We ran DFT (PBEsol) on Cu_Ag in rhombohedral AgAl [R3̄m] (sublattice concentration 1/16) and found that its density of states within about 0.4 eV of the Fermi energy is 0.334 states/eV per atom.

We ran revPBE on orthorhombic Co₃NiSi₈ [Pmmm] and found that its density of states within about 0.4 eV of the Fermi energy is 0.269 states/eV per atom.

We ran optB88-vdW on F substituting for O in AgO [P42/mmc] (1 in 16) and found that its density of states within about 0.4 eV of the Fermi energy is 0.503 states/eV per atom.

We ran SCAN on a free-standing 2D crystal of WReS₄ and found that its density of states within about 0.4 eV of the Fermi energy is 0.358 states/eV per atom.